DFT results

crystal, system, method, remark, result
clean TiN(100), "bis(ethylcyclopentadienyl)ruthenium adsorbed on a full inhibitor layer of pentanenitrile (bound by BuCN → C5H8N* + ½ H2; 2.8 per nm²), less one molecule per cell,, 1.78 nm² periodic slab, gas held at 10 Pa", transition-state theory on optB88-vdW//r²SCAN+rVV10, not checked against measurements; its electronic state is in doubt; with estimated vibrations, "log10 of the equilibrium fractional coverage by the intact molecule, ignoring reactions (250 °C) -0.2"
"amorphous Si3N4, surface groups: 4.3 NH2/nm² + 4.3 NH/nm²", "reaction N-H* + Ir(MeCp)(chd) → N-Ir(chd)* + MeCpH (Ir(MeCp)(chd) = (1,3-cyclohexadiene)(methylcyclopentadienyl)iridium), 1.16 nm² periodic slab, gas held at 10 Pa", transition-state theory on rev-vdW-DF2//r²SCAN+rVV10, this method missed its lab check on sticking probabilities; a higher saddle may lie on the way; includes a surface proton's move; its edge-sharing tetrahedra may be unusually reactive; one patch of a glass that a learned potential made; the slab has a lower form, log10 of the reverse rate constant in s⁻¹ (250 °C) 8.0
"model native oxide of W: a-WO3, 4.1 OH nm⁻²", "reaction C4H10O3P* + H* → BuPO3H2 at a full inhibitor layer of butylphosphonic acid (bound by BuPO3H2 + OH* → PC4H10O3* + H2O; 1.4 per nm²), surface cell area 1.46 nm²", transition-state theory on HSE06-D3(BJ)//r²SCAN+rVV10, r2SCAN+rVV10 missed its lab check on layers' densities and losses; one patch of a glass that a learned potential made; the reference surface relaxed to a lower form, Arrhenius activation energy of the forward reaction (250 °C) 0.12 eV; log10 of the rate constant of the forward reaction in s⁻¹ (250 °C) 11.8; Arrhenius activation energy of desorption of the gaseous product (250 °C) 2.42 eV; log10 of the rate constant of desorption of the gaseous product in s⁻¹ (250 °C) -2.2
amorphous HfO2 surface bearing 6.7 OH groups per nm², "(cyclopentadienyl)trimethoxohafnium adsorbed on a full inhibitor layer of (dimethylamino)trimethylsilane (bound by SiMe3(NMe2) + H* → SiC3H9* + C2H7N; 2.5 per nm²), less one molecule per cell,, surface cell area 1.19 nm²", rev-vdW-DF2//r²SCAN+rVV10, not checked against measurements; one patch of a glass that a learned potential made, molecular adsorption energy (negative if bound) -1.20 eV
amorphous SiO2 surface bearing 4.1 OH groups per nm², "reaction [C4H10O2Si]H* + Ru(EtCp)2 → [C4H10O2Si]Ru(EtCp)* + EtCpH (Ru(EtCp)2 = bis(ethylcyclopentadienyl)ruthenium) at a full inhibitor layer of butyltrihydroxysilane (bound by Si(nBu)(OH)3 + H* → SiC4H11O2* + H2O; 2.8 per nm²), less one molecule per cell,, 1.45 nm² periodic slab, gas held at 10 Pa", transition-state theory on HSE06-D3(BJ)//r²SCAN+rVV10, not checked against measurements; one patch of a glass that a learned potential made; the separated products may be too high; the slab has a lower form; with estimated vibrations, log10 of the rate constant of desorption of the gaseous product in s⁻¹ (250 °C) 7.1
bare Co(0001), "reaction Co(CO)3(NO) → Co(CO)2(NO)* + CO*, 0.84 nm² cell", rev-vdW-DF2//r²SCAN+rVV10, r2SCAN+rVV10 missed its lab check on barriers, activation barrier (from the adsorbed state) 0.08 eV; transition-state energy (relative to the separated reactants) -2.48 eV
Si(100)-(2×1) surface with one NH2 and one H per dimer and all NH2 groups aligned on one side of the row, "reaction N-H* + Ru(dmbd)(CO)3 → N-Ru(CO)3(dmbd·H)* (Ru(dmbd)(CO)3 = tricarbonyl(2,3-dimethylbutadiene)ruthenium), surface cell area 1.18 nm²", optB88-vdW//r²SCAN+rVV10, r2SCAN+rVV10 missed its lab check on barriers; a lower path may exist, activation barrier (from the adsorbed state) 1.66 eV; transition-state energy (relative to the separated reactants) 0.88 eV
bare W(110), "H2O adsorbed on a full inhibitor layer of N,N-dimethylaniline (bound by PhNMe2 → C8H10N* + ½ H2; 2.0 per nm²), 1.48 nm² cell", r²SCAN+rVV10, -, shortest distance from the molecule's H to the surface's H 2.11 Å; net Bader charge of the adsorbed molecule -0.01 e
"Ru (0001), bare", "reaction [C5H7O2]* + RuCpEt(CO)2 → [C5H7O2]Ru(C5H5)Et(CO)* + CO (RuCpEt(CO)2 = dicarbonyl(cyclopentadienyl)(ethyl)ruthenium) at a full inhibitor layer of acetylacetone (enol) (bound by Hacac → C5H7O2* + ½ H2; 2.5 per nm²), less one molecule per cell,, 1.57 nm² periodic slab, gas held at 10 Pa", transition-state theory on r²SCAN+rVV10, "not checked against measurements; from a constrained structure, not a true saddle; with estimated vibrations", log10 of the rate constant of the reaction from the adsorbed state in s⁻¹ (250 °C) 2.0
amorphous Al2O3 surface bearing 7.2 OH groups per nm², "reaction Si3H8 → SiH(SiH3)2* + H* (with one of the surface's OH pulled off it and onto the Si in the product's settled form, so that the unit has no bond to the surface), surface cell area 1.11 nm²", optB88-vdW//r²SCAN+rVV10, r2SCAN+rVV10 missed its lab check on barriers; a higher saddle may lie on the way; includes a surface proton's move; one patch of a glass that a learned potential made; the slab has a lower form, activation barrier (from the adsorbed state) 1.57 eV
"amorphous MoO3 with 4.1 OH per nm² (a model of molybdenum's native oxide), carrying the product of Ru(chd)(CO)3 → Ru(chd)(CO)2* + CO", "reaction Ru(chd)(CO)2* + H2 → Ru(chd)(CO)(H2)* + CO, 1.46 nm² periodic slab, gas held at 10 Pa", transition-state theory on HSE06-D3(BJ)//r²SCAN+rVV10, "not checked against measurements; an approximate top, which may be no true saddle; its electronic state is in doubt; one patch of a glass that a learned potential made; the precursor's own reaction is doubtful; with estimated vibrations", log10 of the rate constant of the reaction from the adsorbed state in s⁻¹ (250 °C) -2.0
"hydroxylated hexagonal La2O3(0001), with 10.0 OH per nm²", "MoCl5 adsorbed on a full inhibitor layer of butanethiol (bound by BuSH + OH* → C4H9S* + H2O; 5.8 per nm²), 1.20 nm² cell, gas at 10 Pa", transition-state theory on r²SCAN+rVV10, "not checked against measurements; the slab has a lower form; the surface has many forms, and lower ones may exist; with estimated vibrations", "log10 of the equilibrium fractional coverage by the intact molecule, ignoring reactions (400 °C) -9.6"
"disordered RuO2 layer on Ru(0001), with 3.8 OH per nm² (a model of ruthenium's native oxide)", "H2O adsorbed on a full inhibitor layer of acetic acid (bound by AcOH + OH* → C2H3O2* + H2O; 3.8 per nm²), surface cell area 1.57 nm²", transition-state theory on r²SCAN+rVV10, this method missed its lab check on layers' densities and losses; one patch of a glass that a learned potential made, Arrhenius activation energy of molecular desorption (250 °C) 1.25 eV; log10 of the prefactor of molecular desorption in s⁻¹ (250 °C) 17.3; log10 of the rate constant of molecular desorption in s⁻¹ (150 °C) 2.4; log10 of the rate constant of molecular desorption in s⁻¹ (250 °C) 5.2; log10 of the rate constant of molecular desorption in s⁻¹ (350 °C) 7.1; log10 of the rate constant of molecular desorption in s⁻¹ (450 °C) 8.5
"Cu (111), bare", "Co(CO)3(NO) adsorbed on a full inhibitor layer of aniline (bound by aniline → C6H6N* + ½ H2; 5.4 per nm²), less one molecule per cell,, 1.48 nm² periodic slab, gas held at 10 Pa", transition-state theory on rev-vdW-DF2//r²SCAN+rVV10, not checked against measurements; with estimated vibrations, "log10 of the equilibrium fractional coverage by the intact molecule, ignoring reactions (250 °C) -11.3"
OH-terminated wurtzite ZnO(0001) with a bridging hydroxyl density of 5.6 nm⁻², "reaction O-H* + Hf(NMe2)4 → O-Hf(NMe2)3* + HNMe2 (Hf(NMe2)4 = tetrakis(dimethylamido)hafnium) at a full inhibitor layer of aniline (bound by aniline + OH* → C6H6N* + H2O; 4.9 per nm²), 1.44 nm² periodic slab, gas held at 10 Pa", transition-state theory on rev-vdW-DF2//r²SCAN+rVV10, "not checked against measurements; from a constrained structure, not a true saddle; the final products' energy is unknown; the polar slab has an unscreened field; with estimated vibrations", "log10 of the net rate per site in s⁻¹, ignoring competing reactions (150 °C) -82.9; log10 of the net rate per site in s⁻¹, ignoring competing reactions (250 °C) -68.5; log10 of the net rate per site in s⁻¹, ignoring competing reactions (350 °C) -58.7"
"clean NiSi(010) (Pnma setting, b the shortest axis)", "reaction [C6H5N]H* + Hf(NMe2)4 → [C6H5N]Hf(NMe2)3* + HNMe2 (Hf(NMe2)4 = tetrakis(dimethylamido)hafnium) at a full inhibitor layer of aniline (bound by aniline → C6H6N* + H*; 2.7 per nm²), surface cell area 1.13 nm²", r²SCAN+rVV10, not checked against measurements; other bonds change too; the slab has a lower form, reaction energy (from the separated reactants to the adsorbed products) -0.69 eV; reaction energy (from the separated reactants to the separated products) 0.17 eV
bare Rh(111), "reaction MoF6 → MoF5* + F*, 0.99 nm² cell, gas at 10 Pa", transition-state theory on r²SCAN+rVV10, "this method missed its lab check on sticking probabilities; r2SCAN+rVV10's magnetism here may be an artefact; the product can fall back, so it assumes a further step that takes 1 s", "log10 of the net rate per site in s⁻¹, ignoring competing reactions (150 °C) -2.2; log10 of the net rate per site in s⁻¹, ignoring competing reactions (250 °C) -2.0; log10 of the net rate per site in s⁻¹, ignoring competing reactions (350 °C) -1.8; log10 of the net rate per site in s⁻¹, ignoring competing reactions (450 °C) -2.6"
clean TiSi2(001) with the C54 structure, "reaction C2H5O* + H2O → EtOH + OH* at a full inhibitor layer of ethanol (bound by EtOH → C2H5O* + H*; 5.1 per nm²), surface cell area 1.57 nm²", rev-vdW-DF2//r²SCAN+rVV10, r2SCAN+rVV10 missed its lab check on layers' densities and losses; a barrierless path may exist; the reference surface relaxed to a lower form; the saddle may be that of another motion; the slab has a lower form; the surface rearranged as it relaxed, activation barrier (from the adsorbed state) 0.17 eV; transition-state energy (relative to the separated reactants) -0.21 eV
bare c-TaN(100) (distorted), "MoCl5 adsorbed on a full inhibitor layer of bis(dimethylamino)dimethylsilane (bound by SiMe2(NMe2)2 → SiC4H12N* + C2H6N*; 1.3 per nm²), less one molecule per cell,, surface cell area 1.54 nm²", transition-state theory on optB88-vdW//r²SCAN+rVV10, not checked against measurements; its electronic state is in doubt; the ideal slab's distortion is peculiar to this cell; with estimated vibrations, Arrhenius activation energy of molecular desorption (400 °C) 7.57 eV; log10 of the rate constant of molecular desorption in s⁻¹ (250 °C) -53.3; log10 of the rate constant of molecular desorption in s⁻¹ (400 °C) -37.1; log10 of the rate constant of molecular desorption in s⁻¹ (550 °C) -26.8
"Mo (110), bare", "reaction Ru(cymene)(chd) → Ru(chd)* + cymene* (Ru(cymene)(chd) = (1,3-cyclohexadiene)(p-cymene)ruthenium), surface cell area 1.12 nm²", optB88-vdW//r²SCAN+rVV10, not checked against measurements, "reaction energy (from the separated reactants to the adsorbed products, with the surface annealed) -3.35 eV"